MoMg₄TeO₁₀ in Amm2, orthorhombic | MACE-MPA-0 (machine-learned potential) (remark: doubtful: the cell and its end members may not have kept one structure) | ΔH_mix relative to Mg₂TeO₅ (Cmcm) and Mg₂MoO₅ (Cmcm) 9.394 meV/atom